First-principles data

| Formula | Space group | System | Method | Remark | Result | measured |
|---|---|---|---|---|---|---|
| La3ScO6 | R-3 | - | first-order quasi-harmonic phonons in HSE06 (with r²SCAN's k-mesh correction) | - | HSE06 volume at 300 K including vibrational effects 16.57 A^3/atom; proportion of the positive thermal expansion contribution cancelled by negative-Grüneisen phonons at 300 K in HSE06 3 % | - |
| Ba3Al2Ge3 (barium aluminum germanide) | P-62m | - | r²SCAN | - | shear modulus of elasticity 22 GPa; Young's modulus of elasticity 55 GPa | - |
| BiSrS2F | P4/nmm | - | r²SCAN with spin-orbit coupling | - | E_inv (r2SCAN, negative for inverted bands) 3.71 eV | - |
| OsAs12O20 | I23 | - | r²SCAN | - | magnetic moment 0.00 μ_B/atom | - |
| Cd2Si2As3P | C2 | - | r²SCAN | - | bulk modulus B_0 72 GPa | - |
| TaMgLaCaO6 | Pc | - | r²SCAN | - | theoretical density 6.47 g/cm³; E_hull (compound itself excluded from the hull) -23 meV per atom; cohesive energy per atom 6.67 eV atom⁻¹ | - |
| CrB-type SrSi | Cmcm | - | r²SCAN | - | shear modulus of elasticity 34 GPa; Young's modulus of elasticity 81 GPa | - |
| Th2Mn2C3 | C2/m | - | r²SCAN | - | magnetic moment 0.00 μ_B/atom | - |
| ThRu2Si2 (thorium ruthenium silicide) | I4/mmm | - | rev-vdW-DF2 | - | magnetic moment 0.00 μ_B/atom | - |
| RbSrCO3F | P-6m2 | - | HSE | - | calculated minimum direct energy gap 5.96 eV | - |
| orthorhombic YF3 | Pnma | - | r²SCAN | - | E_f -4.49 eV atom⁻¹ | formation enthalpy -1718.4 kJ/mol (298 K) |
| Bi3TlO4Br2 | Amm2 | - | r²SCAN | - | E_f -1.23 eV atom⁻¹ | - |
| Te3SeO8 | P-1 | - | r²SCAN+rVV10 | - | bulk modulus B_0 44 GPa | - |
| Ba4Sn2Bi5 | P2/m | - | r²SCAN+rVV10 | - | energy width of the hyperbolic regime 0.00 eV; chroma 2; lightness index L* 75; CIELAB a* -1; color coordinate b* 2; smallest principal plasma frequency ħω_p 2.33 eV | - |
| BaNaTeF | P4/nmm | - | r²SCAN+rVV10 | - | V/N 27.1 A^3/atom | - |
| Ag4TeSe5 | I4/m | (001) surface | r²SCAN+rVV10 | - | surface energy per unit area 0.50 J/m^2 | - |
| Ti4WC5 (titanium tungsten carbide) | I4/m | - | r²SCAN with the coupling to phonons | - | electronic heat capacity coefficient γ_el (r2SCAN functional) 9.33 mJ/(mol K²) | - |
| MgHgTe2 | R3m | - | AMSET without the carriers' screening of phonons (r²SCAN's bands fitted to HSE06's, with spin-orbit coupling) | - | fraction of electron scattering due to polar phonons in the pure crystal at 600 K 97 %; AMSET n-type PF_best/PF_worst at 600 K and the optimal doping for the best axis 1.8; AMSET power factor at 600 K and optimal electron doping along the most favourable axis 4.2 μW/(cm K²); n-type electrical conductivity from AMSET at a carrier density of 10¹⁹ cm⁻³ and T = 600 K 282 S/cm; μ_e (n = 10¹⁹ cm⁻³, 600 K, AMSET) 176 cm²/Vs | - |
| Y2MnFeO6 | P21/c | - | r²SCAN | - | E_f -2.92 eV atom⁻¹ | - |
| Ti5VFe4 intermetallic | P4/mmm | u: 4.9, double counting: fixed, bands: r2scan, kelvin: 600 | r²SCAN+DMFT at 600 K with U = 4.9 eV and a fixed double counting, paramagnetic, with an assumed rate for phonons | with mostly assumed scattering | DMFT resistivity in the paramagnetic state at 600 K 56 μΩ-cm; DMFT thermopower in the paramagnetic state at 600 K -4 μV/K | - |
| 1T-HfTe2 | P-3m1 | - | rev-vdW-DF2 | - | V/N 29.9 A^3/atom | - |
| ZrHf2GeO8 | I-42m | - | PBE0 | without LO-TO splitting | ω_max(Γ) 780 1/cm | - |
| Sr3Cu4Ge4 (strontium copper germanide) | Immm | - | r²SCAN | - | Δω = ω(compressed) − ω_0 of the highest Raman-active mode at 1% linear compression 11.8 1/cm | - |
| Sr2NiMoO6 (strontium nickel molybdenum oxide) | I4/m | - | derived from Berry phases for the Born charges (r²SCAN+U) | - | largest principal Born effective charge of Mo 7.63 e | - |
| Ta2Te3 | C2/m | - | optB86b-vdW | - | theoretical density 9.44 g/cm³; E_hull (compound itself excluded from the hull) -11 meV per atom; N(E_F) 0.48 per eV per atom | - |
| Ti5P3 (titanium phosphide) | Pnma | (010) face | r²SCAN | - | surface energy per unit area 1.67 J/m^2 | - |
| Cu2Nb4O11 (copper niobium oxide) | Cc | - | Meep, on r²SCAN with the gap of HSE06 | - | flat-lens zone efficiency at λ = 633 nm 66.9 % | - |
| Cu6SnMoS8 | F-43m | - | HSE06 with spin-orbit coupling where it matters, averaged at 300 K, over all directions | - | average hole effective mass (HSE06) 1.17 m_0 | - |
| CrThN2 (chromium thorium nitride) | Pmmn | - | r²SCAN | - | E_f -1.31 eV atom⁻¹ | - |
| CuBe2GaSe4 (copper beryllium gallium selenide) | I-4 | - | HSE | - | calculated band gap 2.47 eV | - |
| Ni5Ru2 intermetallic | C2/c | (201) face | r²SCAN | - | E_vac − E_F 5.05 eV | - |
| NdTa3O9 (neodymium tantalum oxide) | P2_1/m | - | r²SCAN+rVV10 | 4f moments left out | magnetic moment 0.00 μ_B/atom | - |